Computed values

According to r²SCAN+rVV10, Bi₂Cs₃Rb₃ [No. 156] has an electron mass (in the ab plane) of 0.17 m_e and an electron mass (along c) of 0.13 m_e.
According to r²SCAN+rVV10, BrHoI₂ [No. 12] has an electron mass (at 11° from a) of 0.79 m_e, an electron mass (along b) of 1.1 m_e and an electron mass (at 11° from the normal to the ab plane) of 1.7 m_e.
At the r²SCAN+rVV10 level, AgCsSSe₂Zr [No. 11] shows an electron mass (along b) of 0.39 m_e, an electron mass (at 8° from the normal to the bc plane) of 1.7 m_e and an electron mass (at 8° from c) of 4.2 m_e.
According to r²SCAN+rVV10, As₂Ba₂Sr [No. 164] has an electron mass (in the ab plane) of 0.39 m_e and an electron mass (along c) of 0.49 m_e.